Simulation summary

Within r2SCAN+D3(BJ), LiO₂I (Cmcm, no. 63) is found to have a hole mass (harmonic mean over directions) of 3.215 m_e.

YGaCl6 (R-3) was studied in r²SCAN (remark: doubtful), where its hole mass (harmonic mean over directions) equals 1.126 m_e.

Ba2CaTe3 (P-3m1) was studied in OFR2, where its hole mass (harmonic mean over directions) equals 0.415 m_e.

ordered BeS₀.₅Te₀.₅ (I4̄2d, no. 122) was studied in LDA, where its hole mass (harmonic mean over directions) equals 0.523 m_e.